Computed values

Q: What does SevenNet-0 (machine-learned potential) give for Heusler MnNi₂Al (uniaxial strain ∥ [001]: +3%, transverse dimensions constant)?
A: The energy relative to the unstrained cell is 5.259 meV/atom and the uniaxial stress, positive in tension is 4.589 GPa.

Q: What does DFT (PBEsol) give for TlInS₂-II (R-3m) (+2.25% shear, axes [0001] and [11-20])?
A: The energy relative to the unstrained cell is 0.947 meV/atom and the shear stress is 0.617 GPa.

Task: estimate the DFT (r2SCAN) result for a two-dimensional crystal of WSeTe (-1.2% in-plane biaxial strain).
Answer: energy relative to the unstrained cell 4.023 meV/atom and mean in-plane stress, positive in tension -1.638 N/m

Q: What does GFN1-xTB (tight binding) give for epsilon-Ti₂N (uniaxial [100] strain of -1.5%)?
A: The energy relative to the unstrained cell is -80.98 meV/atom and the uniaxial stress, positive in tension is 7.727 GPa.

Task: estimate the rigid-ion Morse (force field) result for perovskite GdScO₃ (uniaxial [100] strain of +1.5%).
Answer: energy relative to the unstrained cell 2.117 meV/atom and uniaxial stress, positive in tension 3.557 GPa

Task: estimate the PET-MAD-S 1.6 (machine-learned potential) result for NbPSe (Immm) (uniaxial [010] strain of +1%).
Answer: energy relative to the unstrained cell 0.800 meV/atom and uniaxial stress, positive in tension 1.430 GPa

Q: What does rigid-ion Morse (force field) give for ordered Mg₀.₅Zn₀.₅O (Pmn2₁) (uniaxial strain ∥ [010]: -3%, transverse dimensions constant)?
A: The energy relative to the unstrained cell is 6.469 meV/atom and the uniaxial stress, positive in tension is -5.895 GPa.

Task: estimate the DFT (PBEsol) result for PdNiGe₂ (P2₁/m) (uniaxial [010] strain of -1.5%) (remark: doubtful).
Answer: energy relative to the unstrained cell 1.079 meV/atom